Calculated properties

Within r2SCAN+rVV10, W₁ on 1.5% biaxially strained (tensile) graphene (remark: functionals disagree on its spin) is found to have a distance to the nearest C atom (at the easiest hop's saddle) of 2.31 Å, a height above the clean surface's outermost atom (at the easiest hop's saddle) of 2.37 Å, a Bader charge (at the easiest hop's saddle) of 0.37 e and a magnitude of its Hirshfeld spin moment (at the easiest hop's saddle) of 5.06 μB.